Computed values

Compound  Case  Method  Remark  Result
the gas-phase ligand exchange Al(CH3CH(CH3)O)(CH3)2 + SiCl(CH3)3 → Al(CH3)2Cl + Si(CH3)3(OCH(CH3)2)  -  transition-state theory with Eckart tunneling on r2SCAN-D4//ωB97X-D3(BJ)  not checked against measurements; overstated, as the saddle lies below the reactants  log10 of the rate constant in cm³ molecule⁻¹ s⁻¹ (100 °C, high-pressure limit) -16.0; log10 of the rate constant in cm³ molecule⁻¹ s⁻¹ (200 °C, high-pressure limit) -16.2; log10 of the rate constant in cm³ molecule⁻¹ s⁻¹ (300 °C, high-pressure limit) -16.2; log10 of the rate constant in cm³ molecule⁻¹ s⁻¹ (400 °C, high-pressure limit) -16.3
corundum (Al2O3)  Ca_Al-F_O, charge -1, spin 1/2, about C1 symmetry, nucleus: Ca with 5 O at 2.08 to 2.36 Å and 1 F at 2.09 Å, part of the defect, 3.23 Å from the atom with the most spin  PBEsol on HSE06 geometries  this charge is never the stable one  quadrupole coupling eQVzz/h of ⁴³Ca -5.53 MHz; net spin on the atom (in its Voronoi cell) 0.113 electrons
hydroxylated m-ZrO2(-111) at a bridging OH coverage of 4.5 nm⁻²  Al atom (bonded to 3 Cl, and to 2 O of the surface) of intact adsorbed AlCl3, at a coverage of 0.75/nm²  PBEsol ΔSCF on r2SCAN+rVV10 geometries  not checked against measurements; a bond of the surface opens  core-level Al 2p3/2 binding-energy shift (relative to Al bonded to 3 Cl in gaseous AlCl3) -3.38 eV
otherwise clean InAs(001) with the β2(2×4) reconstruction  reaction CH3* → CH3(g) (desorption of a radical) at a surface As atom, a neighbouring As bears nothing, the dimer is a top one, 2.96 nm² cell  r2SCAN+rVV10  not checked against measurements  desorption energy 1.53 eV